Crystal, Symmetry, System, Functional, Remark, Result
monoclinic zirconia, "P21/c, monoclinic", "defect pair of a niobium atom occupying a zirconium lattice site and a carbon atom occupying an oxygen lattice site, charge 0, spin 1/2, on the O site with 4 Zr at a mean 2.21 Å, about C1 symmetry, nucleus: O with 3 Zr at 2.05 to 2.17 Å, 2.95 Å from the atom with the most spin", hybrid DFT (HSE06), this charge is never the stable one, isotropic part of the ¹⁷O hyperfine tensor -6.71 MHz; A_dip(¹⁷O) (A∥ = A_iso + 2A_dip) -3.39 MHz; ¹⁷O quadrupole coupling constant -0.62 MHz; EFG asymmetry (Vxx − Vyy)/Vzz 0.19; Voronoi spin population of the atom 0.023 electrons; l = 0 projected spin population in the atom's PAW sphere 0.001 electrons
α-alumina, -, "defect pair of an oxygen interstitial and a chlorine atom occupying an oxygen lattice site, charge 0, spin 1/2, about C1 symmetry, nucleus: O with 4 Al at 1.82 to 2.02 Å, 3.95 Å from the atom with the most spin", DD-PBE0 on HSE06 geometries, this charge is never the stable one, isotropic part of the ¹⁷O hyperfine tensor -26.8 MHz; A_dip(¹⁷O) (A∥ = A_iso + 2A_dip) -6.03 MHz; ¹⁷O quadrupole coupling constant 2.26 MHz; Voronoi spin population of the atom 0.033 electrons
monoclinic HfO2, P21/c, "Hg on Hf's site, charge -3, spin 1/2, about C1 symmetry, nucleus: O with 2 Hf at 1.93 to 2.02 Å and 1 Hg at 2.31 Å, 2.31 Å from the atom with the most spin", DD-PBE0 on HSE06 geometries, this charge is never the stable one, isotropic part of the ¹⁷O hyperfine tensor -77.2 MHz; A_dip(¹⁷O) (A∥ = A_iso + 2A_dip) -6.33 MHz; ¹⁷O quadrupole coupling constant -0.76 MHz; Voronoi spin population of the atom 0.056 electrons
HZO, "Pc, monoclinic", "defect pair of an oxygen vacancy and an aluminum atom occupying a zirconium lattice site, polar orthorhombic phase, Hf and Zr in alternate (001) planes, charge 0, spin 1/2, on the O site with 2 Hf and 2 Zr at a mean 2.19 Å, about C1 symmetry, nucleus: O with 2 Hf at 2.04 to 2.17 Å and 1 Zr at 2.11 Å, 3.5 Å from the atom with the most spin", PBEsol on HSE06 geometries, -, isotropic part of the ¹⁷O hyperfine tensor -4.89 MHz; A_dip(¹⁷O) (A∥ = A_iso + 2A_dip) -2.01 MHz; ¹⁷O quadrupole coupling constant 1.48 MHz; Voronoi spin population of the atom 0.025 electrons
tetragonal strontium titanate, "I4/mcm, tetragonal", "technetium atom occupying a titanium lattice site, charge +2, spin 1/2, about C1 symmetry, nucleus: O with 1 Tc at 1.88 Å, 1 Ti at 2.10 Å and 2 Sr at 2.75 to 2.76 Å, 1.88 Å from the atom with the most spin", PBEsol on HSE06 geometries, some of the distortion may be the host's own, isotropic part of the ¹⁷O hyperfine tensor -1.09 MHz; A_dip(¹⁷O) (A∥ = A_iso + 2A_dip) -14.3 MHz; Voronoi spin population of the atom 0.096 electrons
rutile (titanium dioxide), -, "cobalt atom occupying a titanium lattice site, charge +2, spin 3/2, about Cs symmetry, nucleus: O with 3 Ti at 1.94 to 1.97 Å, 3.31 Å from the atom with the most spin, mean of 2 alike", DD-PBE0 on HSE06 geometries, "a lower, rearranged state exists", isotropic part of the ¹⁷O hyperfine tensor -0.94 MHz; A_dip(¹⁷O) (A∥ = A_iso + 2A_dip) -1.27 MHz; ¹⁷O quadrupole coupling constant 1.43 MHz; Voronoi spin population of the atom 0.020 electrons
B1 magnesium oxide, -, "gold atom occupying a magnesium lattice site, charge +2, spin 1/2, about D4h symmetry, nucleus: O with 5 Mg at 2.08 to 2.13 Å and 1 Au at 2.21 Å, 2.21 Å from the atom with the most spin, mean of 2 alike", hybrid DFT (HSE06), -, isotropic part of the ¹⁷O hyperfine tensor -76.6 MHz; A_dip(¹⁷O) (A∥ = A_iso + 2A_dip) -40.2 MHz; ¹⁷O quadrupole coupling constant -5.22 MHz; EFG asymmetry (Vxx − Vyy)/Vzz 0.00; Voronoi spin population of the atom 0.236 electrons; l = 0 projected spin population in the atom's PAW sphere 0.011 electrons
α-quartz SiO2, P3221, "Zr on Si's site next to interstitial K, charge 0, spin 1/2, about C1 symmetry, nucleus: O with 1 Si at 1.58 Å and 1 Zr at 1.98 Å, 1.98 Å from the atom with the most spin", hybrid DFT (HSE06), this charge is never the stable one, isotropic part of the ¹⁷O hyperfine tensor -0.64 MHz; A_dip(¹⁷O) (A∥ = A_iso + 2A_dip) -2.56 MHz; ¹⁷O quadrupole coupling constant -2.88 MHz; EFG asymmetry (Vxx − Vyy)/Vzz 0.46; Voronoi spin population of the atom 0.045 electrons; PAW-sphere p spin population of the atom 0.005 electrons
cubic yttrium oxide, "Ia-3, cubic", "defect pair of an aluminum atom occupying an yttrium lattice site and an aluminum atom occupying an yttrium lattice site, charge +1, spin 1/2, on the Y site with 6 O at a mean 2.28 Å and the Y site with 6 O at a mean 2.28 Å, about C1 symmetry, nucleus: O with 1 Al at 1.82 Å and 2 Y at 2.33 to 2.35 Å, 2.84 Å from the atom with the most spin", hybrid DFT (HSE06), "a lower, rearranged state exists", isotropic part of the ¹⁷O hyperfine tensor -11.3 MHz; A_dip(¹⁷O) (A∥ = A_iso + 2A_dip) -12.2 MHz; ¹⁷O quadrupole coupling constant -2.36 MHz; EFG asymmetry (Vxx − Vyy)/Vzz 0.26; Voronoi spin population of the atom 0.070 electrons; l = 0 projected spin population in the atom's PAW sphere 0.002 electrons
β-gallium oxide, -, "defect pair of a zinc atom occupying a gallium lattice site and a tin atom occupying a gallium lattice site, charge +1, spin 1/2, on the Ga site with 4 O at a mean 1.84 Å and the Ga site with 6 O at a mean 2.00 Å, about Cs symmetry, nucleus: O with 3 Ga at 1.84 to 1.92 Å, 2.78 Å from the atom with the most spin, mean of 2 alike", hybrid DFT (HSE06), -, isotropic part of the ¹⁷O hyperfine tensor -2.52 MHz; A_dip(¹⁷O) (A∥ = A_iso + 2A_dip) -3.98 MHz; ¹⁷O quadrupole coupling constant 6.85 MHz; EFG asymmetry (Vxx − Vyy)/Vzz 0.11; Voronoi spin population of the atom 0.020 electrons; l = 0 projected spin population in the atom's PAW sphere 0.001 electrons
argutite (germanium dioxide), -, "cadmium atom occupying a germanium lattice site, charge 0, spin 1, about D2h symmetry, nucleus: O with 2 Ge at 1.84 to 1.87 Å and 1 Cd at 2.06 Å, 2.06 Å from the atom with the most spin, mean of 4 alike", hybrid DFT (HSE06), -, isotropic part of the ¹⁷O hyperfine tensor -22.3 MHz; A_dip(¹⁷O) (A∥ = A_iso + 2A_dip) -21.7 MHz; ¹⁷O quadrupole coupling constant 9.30 MHz; EFG asymmetry (Vxx − Vyy)/Vzz 0.15; Voronoi spin population of the atom 0.250 electrons; l = 0 projected spin population in the atom's PAW sphere 0.007 electrons